First-principles data

bare α-Al2O3(0001), surface O atom (bonded to 2 Al, and to Mo of the adsorbate; 0.4 Å above the adsorbate-free surface's top heavy atom) beside reacted MoF6 (split into F4Mo (on Al and O) and 2 × F (on Al)), coverage 0.73 per nm²
functional: r²SCAN on r²SCAN+rVV10 geometries
remark: other products may be lower; less sure, as electrons probably drifted into a level that the hole pulls down
Bader charge of O (with the core hole, counting its charge): -0.79 e

surface reaction TaI5* + SiI3* ⟶ TaI4* + SiI4* on the Si-terminated TaSi2(10-12) slab
functional: harmonic transition-state theory on rev-vdW-DF2
remark: this method missed its lab check on barriers; close to its periodic image, so may depend on the cell's size; a lower path, on which other bonds change too, may exist; the barrier may be far too high, as the path may not begin at the reactant's lowest pose; further bonds break past the saddle
log10 of the forward rate constant in s⁻¹ (200 °C, per site at unit coverages): 3.5
log10 of the forward rate constant in s⁻¹ (300 °C, per site at unit coverages): 5.1
log10 of the forward rate constant in s⁻¹ (400 °C, per site at unit coverages): 6.3
log10 of the backward rate constant in s⁻¹ (300 °C, per site at unit coverages): 8.3

amorphous Ga-Zn-O with Ga:Zn = 1:5, Zn atom (bonded to 4 O at 1.95 to 2.06 Å) (the lower in coupling of 2 such), quenched structure 2, no defects
functional: r²SCAN
remark: such values missed their lab check; a learned potential made the glass
quadrupole coupling C_Q of ⁶⁷Zn: -19.9 MHz
field-gradient asymmetry η: 0.53

gas-phase reaction Ti(nPr)Cl3 → TiHCl3 + propene
functional: PBE0-D3(BJ)
remark: not checked against measurements
reaction enthalpy at 298 K: 151.0 kJ/mol
reaction entropy at 298 K and 1 bar: 163 J/(mol K)

silicon in place of an titanium atom in amorphous Ti42Si8N50, mean value over the sites sampled
functional: RPBE on r²SCAN geometries
remark: not checked against measurements; a learned potential made the glass
substitution energy (against bulk Si and bulk Ti): 1.87 eV

gaseous Ru(iPrCp), name: (isopropylcyclopentadienyl)ruthenium
functional: binary-encounter-Bethe (BEB) theory on Hartree-Fock orbitals with an ωB97M-V threshold
remark: not checked against measurements; Hartree-Fock's electronic state may differ from DFT's
total electron-impact ionization cross section at 50 eV: 24.5 Å²
total electron-impact ionization cross section at 70 eV: 25.7 Å²
total electron-impact ionization cross section at 100 eV: 24.9 Å²
total electron-impact ionization cross section at 200 eV: 19.8 Å²
total electron-impact ionization cross section at 500 eV: 11.6 Å²
total electron-impact ionization cross section at 1000 eV: 7.05 Å²

Zn in place of one Al atom 2.5 Å below the Al/Sc-terminated Al3Sc(111) surface
functional: r²SCAN+rVV10 on rescaled rev-vdW-DF2 geometries
remark: the same calculation in rev-vdW-DF2 missed its lab check on pure metals
substitution energy (Zn taken from solid Zn, Al returned to solid Al): 0.27 eV
segregation energy (from the like site 4.9 Å deep, negative if this site is favored): 0.10 eV

a-InGaZnO4 with OH coverage of 6.9 nm⁻², F atom (bonded to Ga of the surface; accepting an H bond from O) of reacted NF3 (split into FNO (with O from the slab, with no bond to the surface), F (on Ga and Zn) and F (on Ga)), coverage = 0.86/nm2
functional: PBEsol ΔSCF on r²SCAN+rVV10 geometries
remark: not checked against measurements; one small patch, and a learned potential made the glass; the surface is metastable, as it has a lower form; other products may be lower
core-level F 1s binding-energy shift (relative to F bonded to N in gaseous NF3): -5.64 eV

titanium silicon carbide (space group P63/mmc), tungsten diffusion by exchange with a vacancy, replacing silicon, with a silicon-site vacancy as its partner
functional: r²SCAN
Bader charge of W (in the lowest state): -0.77 e
magnetic moment of W (in the lowest state): 0.0 μB
relaxation volume (in the lowest state): 5.0 Å³
shortest W-Ti distance (in the lowest state): 2.65 Å
shortest W-Si distance (in the lowest state): 2.71 Å

amorphous SiO2 with 4.1×10¹⁴ OH/cm², reaction Mo(CO)6 → Mo(CO)5* + CO at a full inhibitor layer of CF3COOH (bound by CF3COOH + OH* → C2O2F3* + H2O; 3.4 per nm²), 1.45 nm² slab cell, gas phase at 10 Pa
functional: transition-state theory on r²SCAN+rVV10
remark: not checked against measurements; an unconfirmed saddle; one patch of a glass that a learned potential made; the slab has a lower form; with estimated vibrations
log10 of the prefactor of the reaction from the adsorbed state in s⁻¹ (250 °C): 12.1
log10 of the rate constant of the reaction from the adsorbed state in s⁻¹ (250 °C): -4.0

NHNH adsorbed on the N-terminated (10-11) surface of ε-TaN
functional: RPBE//rev-vdW-DF2
remark: the same calculation in rev-vdW-DF2 missed its lab check on binding energies
harmonic free energy of adsorption at 10 Pa (200 °C): -2.25 eV
harmonic free energy of adsorption at 10 Pa (300 °C): -1.98 eV
harmonic free energy of adsorption at 10 Pa (400 °C): -1.72 eV

P21/c monoclinic phase of ZrO2 with In dopants at 6.25% of cation sites and charge-neutralizing O vacancies at 1.56% of sites, ε_xx = ε_yy = +2% referred to the polar phase's (001) plane, this phase's own lowest-energy orientation, one SQS realization, Zr30In2O63
functional: r²SCAN+rVV10
remark: not checked against measurements
shortest edge of the pseudocubic cell: 5.159 Å
middle edge of the pseudocubic cell: 5.170 Å
longest edge of the pseudocubic cell: 5.375 Å

bare W(110), reaction MoCp2H2 → MoH(C5H5)2* + H* (MoCp2H2 = bis(cyclopentadienyl)dihydridomolybdenum) at a full inhibitor layer of (dimethylamino)trimethylsilane (bound by SiMe3(NMe2) → SiC5H14N* + ½ H2; 2.0 per nm²), less one molecule per cell,, 1.48 nm² cell
functional: r²SCAN+rVV10
remark: not checked against measurements; from a constrained structure, not a true saddle
transition-state energy (relative to the separated reactants): -4.16 eV
activation barrier (from the adsorbed state): 0.25 eV
shift of the transition-state energy by the inhibitor (inhibited less uninhibited surface, each at its best site): 0.90 eV

silicon (space group Fd-3m), B substituting for Si at the 30° Shockley partial, Burgers vector 1/6⟨112⟩, line along ⟨110⟩, glide plane (111), core structure: glide set, with its core atoms paired along the line, one defect per 15.4 Å of line
functional: HSE06 on r²SCAN geometries
remark: the same calculation in r2SCAN missed its lab check
binding energy to the dislocation (positive if they attract, charge -1): 0.26 eV

reaction CNH* → CN* + H* on Al/Ni-terminated NiAl(110) precovered with 6.4 CN per nm², in-plane cell area 0.94 nm²
functional: optB88-vdW//rev-vdW-DF2
remark: the same calculation in rev-vdW-DF2 missed its lab check on clean surfaces' barriers; the layer rearranges into a higher form than its reference, and a lower one may exist
activation barrier from the adsorbed reactant: 1.55 eV
reverse activation barrier from the separately adsorbed products: 1.32 eV
energy of the transition state less that on the clean surface, both relative to the gas: 1.24 eV

reaction Pt(MeCp)(CH2)(CH3)2* → Pt(MeCp)(CH3)2* + CH2* on Si-terminated PtSi(011) (axes b < a < c)
functional: optB88-vdW//rev-vdW-DF2
remark: the same calculation in rev-vdW-DF2 missed its lab check; the barrier may be far too high, as the path may not begin at the reactant's lowest pose
activation barrier from the adsorbed reactant: 1.25 eV

ferroelectric orthorhombic hafnium oxide, titanium-for-hafnium substitution, overall spin moment 0 μB when the defect charge is 0, 1 μB when it is -1
functional: HSE06
remark: such barriers missed their lab check, and real ones can be far lower
classical capture barrier from the configuration-coordinate curves (electron capture at charge 0): 0.37 eV
Marcus capture barrier (electron capture at charge 0): 0.37 eV
classical capture barrier from the configuration-coordinate curves (hole capture at charge -1): 2.19 eV
Marcus capture barrier (hole capture at charge -1): 1.59 eV

the reaction MoF5* → MoF4* + F* on Mo(110) precovered with 23.2 B per nm², 1.12 nm² cell
functional: optB88-vdW//rev-vdW-DF2
remark: the same calculation in rev-vdW-DF2 missed its lab check on clean surfaces' barriers; a ligand has nearly left the adsorbed molecule; the saddle has no imaginary mode on a rigid slab
activation barrier from the adsorbed reactant: 0.02 eV

solution-phase exchange [BF3(OH)]⁻ + HF ⇄ [BF4]⁻ + H2O (solvent: water)
functional: PBE0-D3(BJ)/SMD//B3LYP-D4 with 12 explicit outer waters
remark: not checked against measurements, and ωB97M-V/SMD's mean absolute error on binding constants is 1.8 log units
log10 of the equilibrium constant at 25 °C: 2.9

bare Au(111), ordered monolayer of the thiol C7H8S (R-SH → RS* + ½ H2, R = benzyl), 3.43 molecules per nm², 1 per cell
functional: rev-vdW-DF2
remark: not checked against measurements; without the metal adatoms that real thiolates bind; without the herringbone reconstruction
reaction energy per molecule (from the uncoated surface and the gas, negative if favourable): -0.96 eV
reaction energy per area (from the uncoated surface and the gas, negative if favourable): -3.3 eV/nm²

germanium-I, titanium at an interstitial site, overall spin moment 2 μB when the defect charge is +2, 3 μB when it is +1
functional: HISS
remark: such barriers missed their lab check, and real ones can be far lower
Marcus capture barrier (electron capture at charge +2): 2.13 eV
Marcus capture barrier (hole capture at charge +1): 0.36 eV

Ge-doped rutile TiO2 (1 Ge replacing Ti in 8 formula units), C2/m film in (001) orientation, epitaxial strain η = +2%, ideal rutile axes labeled so that a ≤ b
functional: LDA
remark: not checked against measurements; functionals disagree on whether it's polar; undoped rutile TiO2 comes out much too soft; includes local shifts around the defects
ionic polarization from formal charges: 0.0 μC/cm²

dissociative electron capture by gaseous SnFCl2 to give SnFCl⁻ and atomic chlorine
functional: r²SCAN-D4//ωB97X-D3(BJ)
remark: not checked against measurements
thermochemical threshold energy at 0 K: 0.49 eV

bare Ru(0001), reaction HBpin → C6H12BO2* + H* (by C-H scission; HBpin = pinacolborane), 1.01 nm² cell
functional: r²SCAN+rVV10
remark: other bonds change too
Bader charge of the reacting Ru atom at the transition state: 0.07 e
Bader charge of the reacting C atom at the transition state: -0.17 e
Bader charge of the reacting H atom at the transition state: -0.03 e

β-gallium oxide (space group C2/m), pair made of a lithium-for-gallium substitution and hydrogen at an interstitial site, lowest-energy configuration for each charge state
functional: DD-r²SCAN
remark: not checked against measurements
transition level above valence band (0/-1): 2.11 eV
pressure coefficient of the transition level's height above the valence band (0/-1): -7 meV/GPa
pressure coefficient of the transition level's depth below the conduction band (0/-1): 52 meV/GPa

gaseous IrO2Cl2⁻, singlet, anion of: dichlorodioxoiridium
functional: ωB97X-D3(BJ)
zero-point energy: 0.222 eV
lowest harmonic wavenumber: 85 cm-1
highest harmonic wavenumber: 1074 cm-1

interstitial hydrogen near the interface between Si3N4 and Si(001), 0.5 Å into Si, measured from interface 1, 1 N bonds (q = +1), 1 Si bonds (q = -1)
functional: HSE06
remark: one site in one model; its depth differs with its charge; this method missed its lab check
transition level above valence band of Si (+1/-1): 0.92 eV
transition level below conduction band of Si (+1/-1): 0.21 eV
transition level above valence band of amorphous Si3N4 (+1/-1): 2.43 eV
transition level below conduction band of amorphous Si3N4 (+1/-1): 2.01 eV

Cu2O(100) with 5.6 bridging OH per nm² (a model of copper's native oxide), reaction O-H* + Ru(EtCp)(dmpd) → O-Ru(EtCp)* + Hdmpd (Ru(EtCp)(dmpd) = (2,4-dimethylpentadienyl)(ethylcyclopentadienyl)ruthenium), 1.43 nm² cell
functional: r²SCAN+rVV10
remark: not checked against measurements
reaction energy (from the separated reactants to the adsorbed products): -0.55 eV
reaction energy (from the separated reactants to the separated products): 0.41 eV
desorption energy of the gaseous product: 0.96 eV

reaction in which aqueous H2O2 oxidizes the germanium–germanium bond of the Ge(GeH3)(SiH3)(OH)-GeH3 cluster model for SiGe, extra explicit H2O: 3, etchant: 1 M, path: alternative to the lowest found, mechanism: one-step oxidation
functional: r²SCAN-D4/SMD//B3LYP-D4
remark: this method missed its lab check; ωB97M-V's barriers for Ge and SiGe are far above those from measured etch rates
Gibbs energy barrier at 25 °C (largest rise from the reactants or any minimum reached first): 91.5 kJ/mol

HCl + clean bixbyite Y2O3(111) system, coverage 0.52 per nm², reacted: split into Cl (on Y) and H (on O), 1 Cl-H bond opened
functional: r²SCAN+rVV10
remark: not checked against measurements; other products may be lower
reactive adsorption energy from the gas (negative if exothermic): -3.52 eV

rock-salt MgO with 8 Be for Mg in 16 formula units, lowest arrangement found, stress-free, space group P1, pseudocubic axes a ≤ b ≤ c
functional: PBEsol on r²SCAN+rVV10 geometries
remark: not checked against measurements; the rock-salt cell is probably only metastable; the rock-salt cell is far from its ideal form
mean Born effective charge of O along a: -1.83 e
mean Born effective charge of O along b: -1.87 e
mean Born effective charge of O along c: -1.88 e

SiO2 on Si0.75Ge0.25(001) strained to Si, O atom (bonded to 2 Si at 1.62 to 1.64 Å with an angle of 133°; 3.4 Å from the defect's centre; 3.0 Å into the amorphous SiO2 from the interface) at an O vacancy (charge 0; 0.7 Å into the amorphous SiO2 from the interface) in a stack
functional: HSE06
remark: one small model of the interface; the alloy is an ordered stand-in
intrinsic-atomic-orbital (IAO) charge of O (ground state): -0.92 e